Computed values

- decomposition step of surface-bound cyclic CH(O)CH<sub>2</sub>CH<sub>2</sub>CHCHCH to cyclic CCHCH(O)CH<sub>2</sub>CH<sub>2</sub>CH plus adsorbed H on Ru(0001): RPBE//rev-vdW-DF2 (remark: not checked against measurements) reaction energy (each species adsorbed separately) 0.07 eV
- B-transfer step from adsorbed BOH to the Mo(110) surface, BOH* → OH* + B*: rev-vdW-DF2 (remark: not checked against measurements) reaction energy (each species adsorbed separately) 0.03 eV